DFT results

When Na4I3Cl in Pm-3m is calculated with PBE (remark: doubtful: the cell and its end members may not have kept one structure), the energy relative to the composition-weighted average of NaCl and NaI in their Fm-3m forms is 39.60 meV/atom.